DFT results

At the DFT-r2SCAN level, N3 Re1 Sr1 in No. 15 shows a volume per atom of 16.9 A^3/atom.
According to DFT-r2SCAN, Mo5 Ta4 in No. 139 has a volume per atom of 16.6 A^3/atom.
According to r2SCAN+rVV10, Ce1 Te6 Y1 in No. 38 has a volume per atom of 30.7 A^3/atom.
According to DFT-r2SCAN, Fr2RbYF6 in Fm-3m has a volume per atom of 22.9 A^3/atom.